HSE06 ΔSCF on r²SCAN+rVV10 geometries predicts that a surface Al atom (bonded to 6 O; 1.5 Å below the surface's top heavy atom; one of 5 alike) of hydroxylated α-Al2O3(1-102), with 4.1 terminal OH and 4.1 bridging OH per nm² (remark: its calibration, in a metal, may not carry over) has an E_B(Al 2p3/2) (E_vac = 0, calibrated to one experimental line) of 79.13 eV.